Simulation summary

Calculations on Sr₂CoGe (space group R3m, no. 160) (uniaxial strain ε = +2% along [0001]) with r²SCAN (remark: doubtful) yield an average band velocity magnitude at EF of 3.010 10⁵ m/s.
With PBEsol+DMFT, we obtain for Mg₂Ti₄CN (space group P3̄m1, no. 164) a maximum PM-phase persistent d-shell moment of 0.155 Bohr magnetons, a largest instantaneous d-shell magnetic moment of 1.592 Bohr magnetons and an effective mass enhancement of 1.169.
Calculations on NdBiTe (space group P4/nmm) with PBEsol yield a magnetization M of 1.03 Bohr magnetons per atom.
Calculations on HgSnGePAs (space group Pm, no. 6) with HSE06 (remark: without LO-TO splitting) yield a highest phonon wavenumber at q = 0 (without LO–TO splitting) of 345 cm⁻¹.
With LDA, we obtain for Hf₂Sn (space group I4/mcm, no. 140) (remark: doubtful) a density of states within about 0.2 eV of the Fermi energy of 0.365 states/eV per atom.
Calculations on Sn₆Si₃C (space group I4̄m2, no. 119) (external pressure of 4 GPa) with LAK yield a density of states within about 0.2 eV of the Fermi energy of 0.185 states/eV per atom.
With PBEsol, we obtain for Mg₂CuHg₃O₆ (space group C2/m, no. 12) a ρ_calc of 8.560 g cm⁻³, a ⟨dNN⟩ of 2.011 angstrom, a lattice constant a of 5.492 angstrom, a lattice parameter b of 9.511 angstrom, a unit-cell parameter c of 6.321 angstrom and an angle between the a and c axes of the conventional cell of 107.9 deg.
With LDA (VWN), we obtain for orthorhombic nickel monogermanide (space group Pnma, no. 62) ((001) in-plane biaxial strain of +2%) a density of states within about 0.2 eV of the Fermi energy of 0.287 states/eV per atom.
With HSE06, we obtain for Mg₂V₃O₈ (space group C2/m, no. 12) a computed Eg of 1.90 eV.
With r²SCAN, we obtain for BaO6 (space group C2/c) (+1.2% shear strain between [001] and [010]) a ⟨dNN⟩ of 1.519 angstrom, a minimum first-shell coordination distance d_min of Ba of 2.758 angstrom and a largest Ba–ligand distance in the first coordination shell of 2.957 angstrom.
With HSE06+D3(BJ), we obtain for C₂₆H₁₀F₄S₄ (space group P2₁/c, no. 14) (external pressure of 1.5 GPa) (remark: without LO-TO splitting) a highest phonon wavenumber at q = 0 (without LO–TO splitting) of 3280 cm⁻¹.
Calculations on ordered Zn₀.₅Cd₀.₅GePAs (space group C2, no. 5) (under +4.5% shear between [010] and [100]) with HSE06 yield a ⟨dNN⟩ of 2.395 angstrom, a minimum first-shell coordination distance d_min of Zn of 2.406 angstrom and a largest Zn–ligand distance in the first coordination shell of 2.485 angstrom.
With CHGNet 0.3.0 (machine-learned potential), we obtain for Sc₆Ru₄FeCo (space group P4/mmm, no. 123) (uniaxial strain ε = +2% along [100]) a strain energy per atom of 1.055 meV atom⁻¹ and a tension-positive uniaxial stress of 1.067 GPa.
With TASK, we obtain for B₆As₅Sb (space group Pm, no. 6) ((100) plane strained biaxially by -3%, remaining dimensions unchanged) a me* of 0.29 mₑ.
Calculations on Ni₂Ru₇ (space group Immm, no. 71) with PET-OMat-S (machine-learned potential) (remark: without LO-TO splitting) yield a highest phonon wavenumber at q = 0 (without LO–TO splitting) of 243 cm⁻¹.
With mBJ, we obtain for Rb4ZnCdGeSn (space group Cm) a me* of 0.80 mₑ.